Computed values

LAK + Landauer transport run on N at the Σ7 (321)[-111] symmetric tilt grain boundary in bcc Mo, interstitial, 5.38 solute atoms per nm² (remark: the same calculation in r2SCAN missed its lab check on pure metals' clean boundaries; the solute changed the boundary's structure; may not be converged) finished: solute-induced increase in specific grain boundary resistance = 0.332 fΩ m², AR = 1.13 fΩ m², electron reflection coefficient R (mean) = 56.5 %, Landauer conductance per unit area = 0.4989 ×10¹⁵ S/m²